Computed values

tetragonal ordered BeTe0.5Se0.5 (space group P-4m2) / PBEsol / bulk modulus: 68 GPa